Crystal  System  Method  Remark  Result
OH-terminated amorphous HfO2 (6.7 OH nm⁻²)  reaction O-H* + Hf(MeCp)2Me(OMe) → O-Hf(MeCp)2(OMe)* + CH4 (Hf(MeCp)2Me(OMe) = methoxo(methyl)bis(methylcyclopentadienyl)hafnium) at a full inhibitor layer of bis(dimethylamino)dimethylsilane (bound by SiMe2(NMe2)2 + H* → SiC4H12N* + C2H7N; 1.7 per nm²), 1.19 nm² supercell  rev-vdW-DF2//r2SCAN+rVV10  not checked against measurements; a surface atom is drawn up, over an unknown barrier; one patch of a glass that a learned potential made; the separated products may be too high  reaction energy (from the separated reactants to the separated products) -0.60 eV
amorphous SiO2 with a surface OH density of 4.1 nm⁻²  intact adsorbed benzotriazole, surface coverage 0.69 nm⁻²  r2SCAN on r2SCAN+rVV10 geometries  one small patch, and a learned potential made the glass; the surface is metastable, as it has a lower form  shift of the vacuum level by the adsorbate (relative to the adsorbate-free surface) 0.33 eV